Computed values

With rigid-ion Morse (force field), we obtain for GeSiO₄ (space group #82) (remark: doubtful) a cell volume per atom of 18.9 Å³ per atom.